Compound & Symmetry & System & Functional & Remark & Result \\
\hline
single gas-phase pair of neutral Ar and Ta atoms & - & lowest electronic state found, positive if the Ta end is positive & scalar-relativistic r2SCAN & - & electric dipole moment μ(r = 0.7 Å) -0.60 D; electric dipole moment μ(r = 0.8 Å) 0.27 D; electric dipole moment μ(r = 0.9 Å) 0.63 D; electric dipole moment μ(r = 1 Å) -1.37 D; electric dipole moment μ(r = 1.1 Å) -0.77 D; electric dipole moment μ(r = 1.2 Å) -0.13 D \\
F at the Σ13(431)[-111] symmetric tilt GB in bcc Mo & - & interstitial, 0.99 solute atoms per nm² & LAK + Landauer transport & the same calculation in r2SCAN missed its lab check on pure metals' clean boundaries; may not be converged & additional specific resistance due to the solute 0.065 fΩ m²; area-normalized resistance 0.928 fΩ m²; average probability of electron reflection 51.4 %; G/A (Landauer) 0.5541 ×10¹⁵ S/m² \\
wurtzite AlN alloyed with Gd at 16.7% of the cation sites & - & (0001) film at +2% biaxial strain, one quasi-random Al40Gd8N48 cell, uniform polarization reversal through the layered hexagonal structure & LDA & not checked against measurements & barrier height for polarization switching 274.4 meV per formula unit; total energy change on polarization reversal with the dopant configuration frozen 4.6 meV per formula unit \\
bare W(110) & - & reaction Ta(NMe2)5 → Ta(NMe2)4* + NMe2* (Ta(NMe2)5 = pentakis(dimethylamido)tantalum) at a full inhibitor layer of aniline (bound by aniline → C6H6N* + ½ H2; 2.0 per nm²), 1.48 nm² cell, gas at 10 Pa & transition-state theory on optB88-vdW//r2SCAN+rVV10 & not checked against measurements; a product has no bond to the surface, and might desorb; the product can fall back, so it assumes a further step that takes 1 s; with estimated vibrations & log10(r_net / s⁻¹) per site at 150 °C, competing reactions neglected -11.9; log10(r_net / s⁻¹) per site at 250 °C, competing reactions neglected -11.0; log10(r_net / s⁻¹) per site at 350 °C, competing reactions neglected -11.7 \\
an extra Al atom in amorphous Si2N2O & - & charge +3, mean over cells' lowest sites & r²SCAN & a learned potential made the glass; the guest binds to a flaw of the glass in some cells & Bader charge on the Al atom 2.54 e; M_tot 0 μ_B \\
interstitial H at the Σ3 (112)[1-10] symmetric tilt grain boundary in L12 Al3Sc & - & one solute atom per 1.64 nm² & r²SCAN & not checked against measurements; the host has moments that may be an artifact; the cut leaves faces that lie above the crystal's plain ones & Rice-Wang change in cleavage work per impurity atom (negative when embrittling), impurity at its minimum-energy site on either cleaved surface -0.76 eV; Δ(2γ_int), solute at its most stable site on either fracture surface -0.07 J m⁻²; fracture-surface segregation energy, lowest over the sites of both surfaces, relative to interstitial solute in bulk Al3Sc (negative = attractive) -1.50 eV \\
NiSi & Pnma, #62 & Pd-on-Si substitution & RPBE & not checked against measurements & defect formation energy relative to the lowest-energy Pd site at the Ni-rich limit where a native defect becomes spontaneous 0.00 eV; defect formation energy relative to the lowest-energy Pd site at the Si-rich limit where a native defect becomes spontaneous 3.48 eV; defect formation energy relative to the lowest-energy Pd site, with chemical potentials halfway between their extremes 1.61 eV \\
AlH2(N(CH3)2)* → AlH(N(CH3)2)* + H* on Al/Ir-terminated IrAl(110) & - & - & rev-vdW-DF2 & this method missed its lab check; a bond is so stretched that an adsorbate may be little more than its pieces & energy barrier for the surface reaction from the adsorbed initial state 0.13 eV \\
Ru(0001), with a quarter layer of O in hcp hollows (2×2) & - & O atom (bonded to C, and to Ru of the surface) of intact adsorbed COS, coverage 0.99 per nm² & r2SCAN ΔSCF on r2SCAN+rVV10 geometries & its lab check passed, but had no case like this; partly dissociated, with a bond stretched by over 18%; at best metastable, as a reacted form is lower & O 1s BE (vs. E_F, one-point calibration to experiment) 530.51 eV \\
low quartz (SiO2) & - & interstitial N, net spin 1 μB at charge -2 and 0 μB at charge -3, in a metastable form at charge -3 & HISS & one charge is never the lowest (negative U); an unsure charge correction; this method missed its lab check & ε(−2/−3) − E_v 7.55 eV; E_c − ε(−2/−3) 1.42 eV \\
gas-phase dissociative electron attachment e⁻ + AsH(NHMe)2 → As(NHMe)2 + H⁻ & - & - & B2GP-PLYP-D3(BJ)//ωB97X-D3(BJ) & not checked against measurements & thermodynamic threshold (T = 0 K) 2.34 eV \\
aqueous cleavage of the Si-O bond of Si(CH2NH2)(OH)2-OSiH3 (a cluster model of a low-k film or a silane's monolayer) by OH⁻ & - & 3 further explicit waters, etchant at 1 mol/L, an alternative to the lowest path found, associative path & r2SCAN-D4/SMD//B3LYP-D4 & this method missed its lab check & Gibbs energy of activation at 25 °C taken as the largest increase from the reactants or any preceding minimum 66.5 kJ/mol \\